tetragonal Ti₂Pt₉Ge (P4/mmm, #123), neutral titanium-on-platinum antisite defect (site 2 of 4), 24-atom cell, chemical potentials of the pure elements by DFT-PBEsol => formation energy 0.01 eV
TiCoPdGa (I-4m2), neutral Ti vacancy, 32-atom cell, from the pure elements by hybrid DFT (HSE06) (remark: doubtful: it includes the strain energy of another functional's geometry) => formation energy 2.91 eV
cubic K₂NaCrH₆ (Fm3̄m, #225), neutral chromium interstitial, 30-atom cell, chemical potentials of the pure elements by DFT (r2SCAN) (remark: doubtful: the cell, or its vacuum, may be too small for this result) => formation energy 3.52 eV
triclinic Sn₃Ge₉Si₂ (P1, #1), neutral vacancy on the silicon sublattice (site 2 of 2), 28-atom cell, chemical potentials of the pure elements by TPSS (remark: doubtful: it includes the strain energy of another functional's geometry) => formation energy 1.05 eV